{"compound": "TlRaAlF6", "space_group": "P4/nmm", "method": "HSE06", "calculated band-gap energy [eV]": 6.44}
{"compound": "YbPt2", "space_group": "#191", "method": "r2SCAN", "magnetic moment [μB/atom]": 0.09}
{"compound": "KNbCl6", "space_group": "#149", "method": "HSE06", "calculated minimum direct band gap [eV]": 3.53}
{"compound": "Rb2AgBrF8", "space_group": "#71", "method": "HSE06", "calculated minimum direct band gap [eV]": 2.86}